First-principles data

At the PBEsol level, the (010) facet of Al<sub>2</sub>BAs<sub>3</sub> (No. 44) (film thickness 11.4 Å) shows an ionization potential of 4.62 eV. At the optPBE-vdW level, N<sub>O</sub> (3-fold site) in a sheet of MnTeMoO<sub>6</sub> (sublattice concentration 1/24) (remark: not the ground state; doubtful) shows an ionization potential of 5.87 eV.